When Hg2CdS3 [Cc] is calculated with MPB, on r²SCAN+rVV10 with the gap of HSE06, the shortest wavelength at which a waveguide's dispersion is anomalous is 1778 nm.